Simulation summary

Crystal  Case  Functional  Remark  Vertical first electron affinity [eV]  Adiabatic electron affinity (optimised anion fragmented but still loosely held together) [eV]  Negative-ion vertical detachment energy (ion made up of loosely held fragments) [eV]
gaseous TiCl4(PH3)  name: tetrachloro(phosphine)titanium  CCSD(T)//ωB97X-D3(BJ)  not checked against measurements; a large triples correction  2.19  2.70  3.23